crystal; space group; case; theory; remark; result
amorphous InGaZnO4 surface with an OH density of 6.9 nm⁻²; -; etch step *Ga + *OH + HCl(g) + H2O(g) → *Ga-Cl + H2O(g) + H2O(g) (HCl turning OH into H2O, with H2O as the proton's relay, with its Cl going to Ga), 1.16 nm^2 surface supercell; HSE06-D3(BJ)//r²SCAN+rVV10; "not checked against measurements; one patch of a glass that a learned potential made; the surface is metastable, as it has a lower form"; "total adsorption energy of both molecules before reaction, negative if bound -1.11 eV; overall reaction energy, separated reactants to separated products -0.85 eV; overall reaction energy at the most favorable site found, separated reactants to separated products -0.90 eV; energy of the adsorbed products relative to the separated reactants, before desorption -1.87 eV; E_des of both gaseous products 1.02 eV"
amorphous In-Zn-O with In:Zn = 1:5; -; "Zn atom (neighbours O at 1.89, 1.95 and 2.01 Å; H at 1.71 Å; nearest metal Zn at 2.75 Å; 1.71 Å from the defect) at an O vacancy holding two H (charge 0; as two H on metals; the missing O was bonded to 1 In and 3 Zn; nearest metals Zn at 2.0 Å, Zn at 2.1 Å, In at 2.4 Å, Zn at 2.6 Å and Zn at 2.6 Å)"; LAK on r²SCAN geometries; "such values missed their lab check; a learned potential made the glass; the sign means little, as η is near 1"; "⁶⁷Zn quadrupolar coupling constant C_Q 15.5 MHz; η (EFG) 0.98"
gas-phase dissociative ionization e⁻ + Se(SiMe3)2 → Se(SiMe3)⁺ + SiMe3 + 2 e⁻; -; -; ωB97M-V//ωB97X-D3(BJ); not checked against measurements; thermochemical reaction threshold ΔE(0 K) 12.01 eV
NH2 adsorbed on bare Ti(0001); -; coverage 0.84 per nm², reacted: split into NH (on Ti) and H (on Ti), 1 N-H bond opened; vdW-DF2; "the same calculation in r2SCAN+rVV10 missed its lab check; other products may be lower"; energy of reactive adsorption from the gas phase, negative for exothermic adsorption -5.71 eV
a C dangling bond (backed by three Si) near the interface of nitrided SiO2 on the polar faces of 4H-SiC; -; 0.9 Å into the 4H-SiC from interface 2, the C face, (000-1), of 4H-SiC against nitrided SiO2, total charge 0, reaction: C• + H2 → C-H + H; r²SCAN; "one path at one site in one model; the same calculation in HSE06 missed its lab check"; "E_TS − E_IS 0.13 eV; reverse activation energy 0.08 eV; ΔE_rxn 0.05 eV"
diamond cubic Si; -; Tc_i, total magnetization (μB): 1 for q = 0, 2 for q = -1; r²SCAN; -; "configuration-coordinate difference ΔQ between the q = 0 and q = -1 equilibrium geometries 0.39 amu^½ Å; max. atomic displacement, 0/-1 0.02 Å"
hydroxyl-terminated m-HfO2 (-111), 2.3 terminal plus 2.3 bridging OH per nm², at a HF coverage of 3.1 per nm²; -; removal of one surface atom as HfF4(g), 1.31 nm^2 surface supercell; RPBE//r²SCAN+rVV10; "not checked against measurements; an upper bound"; ΔE_removal at the most favorable site found, with any ligands drawn from the surface 4.31 eV
pair of neutral K and Sr atoms in vacuum; -; lowest electronic state found, relative to the separated-atom limit; scalar-relativistic PBE0; not checked against measurements; "potential energy of interaction with the atoms 3.25 Å apart 0.447 eV; potential energy of interaction with the atoms 3.5 Å apart 0.134 eV; potential energy of interaction with the atoms 3.75 Å apart -0.056 eV; potential energy of interaction with the atoms 4 Å apart -0.158 eV"
the gas-phase dissociative ionization e⁻ + Hf(MeCp)Me(OMe) → Hf(MeCp)Me⁺ + OCH3 + 2 e⁻; -; -; PBE0-D3(BJ)//ωB97X-D3(BJ); not checked against measurements; thermochemical reaction threshold ΔE(0 K) 10.91 eV
4H-SiC; P63mc, No. 186; Rh_i, N↑ − N↓ equivalent to 2 μB at q = +1 and 1 μB at q = 0, higher-lying local minimum at q = 0; HSE06; "the spin is unsure; the carrier changes its orbital on the way; one vibration describes it poorly; such barriers missed their lab check, and real ones can be far lower"; "nonradiative electron capture barrier in the Marcus approximation, charge state +1 before capture 0.12 eV; classical barrier to hole trapping by the defect in charge state 0, from configuration-coordinate curves 0.64 eV; hole capture barrier from Marcus theory (initial charge state 0) 0.03 eV"
alpha-quartz SiO2; P3221, No. 154; nearest-neighbor C_Si–Ge_Si pair, charge +1, spin 1/2, about C1 symmetry, nucleus: Si with 4 O at 1.61 to 1.62 Å, 3.49 Å from the atom with the most spin; DD-PBE0 on HSE06 geometries; the isotropic part lacks core polarization; "isotropic hyperfine interaction with the ²⁹Si nucleus 1.66 MHz; A_dip(²⁹Si) (A∥ = A_iso + 2A_dip) -0.42 MHz"
the gas-phase reaction BiH2(NEtMe) → BiH3 + MeN=CHMe; -; -; ωB97M(2)//PBE0-D3(BJ); not checked against measurements; one-step activation enthalpy at 298 K 250.1 kJ mol⁻¹